Computed values

compound	symmetry	system	method	remark	result
monoclinic HfO2	P21/c	interstitial Ir, net spin 1 μB at charge 0 and 0 μB at charge -1, in a metastable form at charge -1	HISS	one charge is never the lowest (negative U); from an extrapolated curve; such barriers missed their lab check, and real ones can be far lower	classical electron-capture energy barrier from the crossing of the configuration-coordinate curves, initial charge 0 0.02 eV
Si3Ge (P-4m2) with Sb on 2.08% of the Ge sites (2.5×10²⁰ cm⁻³)	-	ordered alloy, periodic array of neutral dopants, at the undoped r2SCAN lattice, no spin-orbit coupling	r²SCAN	the same calculation in HSE06 missed its lab check	electron optical mass (pristine host, rigid-band model, same carrier concentration) 0.435 m₀; unscreened plasmon energy of the undoped host at matched electron density in the rigid-band approximation (RBA) 0.892 eV
single Ge adatom on bare Ge(100), with buckled dimers (p(2×2))	-	-	r²SCAN+rVV10	-	closest Ge separation at the energetically most favourable adsorption site 2.48 Å; height above the topmost atom of the clean surface at the most stable adsorption site 0.55 Å; net Bader charge at the lowest-energy adsorption site 0.19 e; magnitude of the Hirshfeld atomic spin population N↑ − N↓ of the adatom at the minimum-energy site 0.00 Bohr magnetons
isolated neutral Li–Cr diatomic system	-	zero of energy at infinitely separated atoms, lowest electronic state obtained	scalar-relativistic ωB97M-V	not checked against measurements	energy relative to the separated atoms at R = 1.3 Å 5.580 eV; energy relative to the separated atoms at R = 1.4 Å 3.802 eV; energy relative to the separated atoms at R = 1.5 Å 2.528 eV; energy relative to the separated atoms at R = 1.6 Å 1.576 eV; energy relative to the separated atoms at R = 1.8 Å 0.282 eV; energy relative to the separated atoms at R = 2 Å -0.477 eV